1. CsCu2Br2Cl (Cmcm): r2SCAN+rVV10 average Bader volume per Cs atom 37.0 Å³, average Bader volume per Cu atom 13.9 Å³, average Bader volume per Br atom 35.4 Å³, average Bader volume per Cl atom 25.4 Å³